## gas-phase dissociation MoCl3(NCMe) → MoCl3 + MeCN, NCMe: acetonitrile
r²SCAN-D4//ωB97X-D3(BJ) results
remark: not checked against measurements
dissociation energy at 0 K: 0.86 eV

## oxygen vacancy in 4:1:1 amorphous In-Ga-Zn oxide (In:Ga:Zn cation ratio), 174-atom model no. 4, EF = E_CBM, chemical potential from ½O2
HSE06 (relaxed in HSE06) results
remark: a learned potential made the glass; not checked against measurements; corrected for the glass's own relaxation
ΔEf(min) + ΔEm(long-range) for charge state +2: 2.60 eV

## the aqueous cleavage of the Si-O bond of Si(NH2)2(OH)-OSiH3 (a cluster model of silicon oxynitride) by HF2⁻, 3 further explicit waters, etchant at 1 mol/L, a second alternative to the lowest path found, associative path
r²SCAN-D4/SMD//B3LYP-D4 results
remark: this method missed its lab check
overall free-energy barrier ΔG‡ (25 °C, largest climb from the reactants or any earlier minimum): 78.0 kJ mol⁻¹

## bixbyite diindium trioxide (Ia-3, No. 206), Cu_In center, charge +1, spin 3/2, on the In site with 6 O at a mean 2.18 Å, about C1 symmetry, nucleus: O with 1 Cu at 2.07 Å and 3 In at 2.18 to 2.26 Å, 2.07 Å from the atom with the most spin
DD-PBE0 on HSE06 geometries results
remark: the ground state is unsure
isotropic part of the ¹⁷O hyperfine tensor: -16.9 MHz
oxygen-17 anisotropic hyperfine constant b, defined by A∥ = a + 2b: -8.20 MHz
quadrupolar coupling constant χ of oxygen-17: 3.87 MHz
Voronoi spin population of the atom: 0.226 electrons